At the r2SCAN+rVV10 level, the band of the symmetric C-H stretch of CH3 bonded to N (4 modes per cell) at the reacting site after the step O-SiMe3* + SiH(NMe2)3 → O-SiH(NMe2)2* + SiMe3(NMe2) (earlier: SiMe3(NMe2) binds at O-H and loses NMe2 as HNMe2) on hydroxylated (101) face of α-cristobalite SiO2 with 4.9 OH nm⁻² present as single silanols (1.6 nm² cell) (remark: the product may have lower forms) shows a mean bond distance of the stretching bonds of 1.098 angstrom and a bond-projected interatomic force constant in Cartesian coordinates of 28.3 eV/Å².
At the r2SCAN level, a C_O center in polar orthorhombic HfO2 (Pca21, no. 29) (charge -2, at a 4-fold site of O, C1 symmetry, local vibrational mode: the only one) shows a KE(defect C)/KE(mode) of 0.82.